Li3H2F (Immm, No. 71) / r2SCAN+rVV10 / E_f -1.37 eV atom⁻¹
Al2SiCN2 (Imm2, No. 44) / HSE06 / computed VBM–CBM gap 3.25 eV
rhombohedral TiBaO3 / PBEsol / static relative permittivity 57.1 [measured: static permittivity 500 (trigonal, 173 to 203 K, approximate, below 1e8 Hz)]
Ca3As2 (Pbcn, No. 60) / r2SCAN / computed minimum vertical gap between the valence and conduction bands 1.80 eV